{"formula": "Sc₂SnTe₄", "sg": "R3̄m", "case": "neutral scandium-on-tin antisite (ScSn), supercell of 28 atoms", "xc": "rev-vdW-DF2", "remark": "doubtful: the moment doesn't fit the electron count, so bands are partly filled on this k-mesh", "total spin moment per cell [μB]": 0.816, "largest local spin magnetic moment μ_spin [μB]": 0.255}